DFT results

| compound | space group | case | functional | remark | cell volume per atom [A^3/atom] |
|---|---|---|---|---|---|
| SrZrP2O8 | #12 | - | GGA-PBEsol | - | 13.9 |
| InSbSeTe2 | #12 | - | r2SCAN+D4 | - | 30.8 |
| Cr2AlB | #194 | - | SevenNet-0 (machine-learned potential) | doubtful: it relaxed to a cell whose proportions differ from the given one's by over 8% | 10.9 |
| IF3 | #36 | at 2 GPa | rVV10 | - | 15.9 |
| Mg4Sb5As3 | #1 | - | MS2 | - | 32.1 |
| In3AlSb2As2 | #160 | - | HSE | - | 30.2 |
| Rh2CuSi | P4/mmm | - | MACE-MPA-0 (machine-learned potential) | - | 13.1 |
| NbTaMo4 | Cmm2 | - | GGA-PBEsol | - | 16.0 |